Formula  System  Theory  Wavenumber of the lowest-lying optical phonon at the Brillouin zone centre (negative if imaginary) [1/cm]
GeS  sheet, +2% biaxial strain in its plane  rVV10  85.69